Calculated properties

Task: estimate the PBEsol ΔSCF on r2SCAN+rVV10 geometries result for a surface O atom (bonded to Ga, and to C of the adsorbate; 0.1 Å above the adsorbate-free surface's top heavy atom) beside intact adsorbed hexafluorobutadiene on bare a-InGaZnO$_4$ (θ = 0.86 nm⁻²) (remark: its lab check passed, but had no case like this; one small patch, and a learned potential made the glass; a bond of the surface opens).
Answer: BE(O 1s) relative to E$_{vac}$ of the surface prior to adsorption (single-line experimental calibration) 537.83 eV and O 1s CLS relative to the substrate component 1.75 eV

Q: What does r2SCAN ΔSCF on r2SCAN+rVV10 geometries give for an O atom (bonded to C and Hf; one of 2 alike) of intact adsorbed Hf(OMe)4 on Mo(110) with half a monolayer of O adsorbed at three-fold hollows in a (2×1) pattern (θ = 0.89 nm⁻²) (remark: its lab check passed, but had no case like this; the hole is probably overscreened in this small cell)?
A: The binding energy of the O 1s photoemission line (zero at the Fermi level, calibrated using one measured line) is 531.35 eV.

Task: estimate the PBEsol ΔSCF on r2SCAN+rVV10 geometries result for an O atom (bonded to C, and to Si and Ti of the surface) of intact adsorbed CoCp(CO)2 on bare (001) surface of C54-TiSi$_2$ (θ = 0.64 nm⁻²) (remark: its lab check passed, but had no case like this; the thin slab distorts; the surface is metastable, as it has a lower form; at best metastable, as a reacted form is lower; a bond of the surface opens).
Answer: binding energy of the O 1s photoemission line (zero at the Fermi level, calibrated using one measured line) 531.80 eV

Task: estimate the PBEsol ΔSCF on r2SCAN+rVV10 geometries result for an O atom (in C6H15O3Si; bonded to C and Si; one of 2 alike) of the adsorbed product of the step O-H* + Si(OEt)4 → O-Si(OEt)3* + EtOH on amorphous SiO2 with 4.1 OH per nm² (coverage 0.69 per nm²) (remark: its lab check passed, but had no case like this; one small patch, and a learned potential made the glass; the surface is metastable, as it has a lower form; the product may have lower forms).
Answer: BE(O 1s) relative to E$_{vac}$ of the surface prior to adsorption (single-line experimental calibration) 537.81 eV and O 1s CLS relative to the substrate component -0.35 eV

Task: estimate the r2SCAN ΔSCF on r2SCAN+rVV10 geometries result for a surface O atom (bonded to H and 2 Al; donating an H bond to O; 2.5 Å below the adsorbate-free surface's top heavy atom) beside intact adsorbed Al(NMe2)3 on non-crystalline Al$_2$O$_3$ carrying 7.2 OH per nm² of surface (θ = 0.90 nm⁻²) (remark: its lab check passed, but had no case like this; one small patch, and a learned potential made the glass; the surface is metastable, as it has a lower form; at best metastable, as a reacted form is lower; a bond of the surface opens).
Answer: BE(O 1s) relative to E$_{vac}$ of the surface prior to adsorption (single-line experimental calibration) 538.03 eV, O 1s CLS relative to the substrate component 2.00 eV, initial-state term of ΔE$_B$(O 1s) relative to the substrate line 1.50 eV and O 1s XPS shift due to final-state effects, measured from the substrate's own peak 0.50 eV

Task: estimate the PBEsol ΔSCF on r2SCAN+rVV10 geometries result for an O atom (bonded to H and C, and to Ta of the surface; donating an H bond to O) of intact adsorbed acetylacetone (enol) on bare cubic TaN(100), distorted (coverage 0.65 per nm²) (remark: its lab check passed, but had no case like this; the thin slab distorts; the surface is metastable, as it has a lower form; the slab is probably too thin, so it may be 0.4 eV off; at best metastable, as a reacted form is lower).
Answer: binding energy of the O 1s photoemission line (zero at the Fermi level, calibrated using one measured line) 533.12 eV

Task: estimate the HSE06 ΔSCF on r2SCAN+rVV10 geometries result for an O atom (bonded to C and Si; O-C 1.41 Å, O-Si 1.68 Å) of intact adsorbed Si(OEt)4 on non-crystalline HfO$_2$ carrying 6.7 OH per nm² of surface (θ = 0.84 nm⁻²) (remark: its lab check passed, but had no case like this; one small patch, and a learned potential made the glass; a bond of the surface opens).
Answer: BE(O 1s) relative to E$_{vac}$ of the surface prior to adsorption (single-line experimental calibration) 536.45 eV and O 1s CLS relative to the substrate component 2.10 eV

Task: estimate the HSE06 ΔSCF on r2SCAN+rVV10 geometries result for an O atom (bonded to H and C) of intact adsorbed acetic acid on bare GaAs (110) substrate (θ = 0.74 nm⁻²) (remark: its lab check passed, but had no case like this; less sure, as electrons probably drifted into a level that the hole pulls down).
Answer: BE(O 1s) relative to E$_{vac}$ of the surface prior to adsorption (single-line experimental calibration) 539.01 eV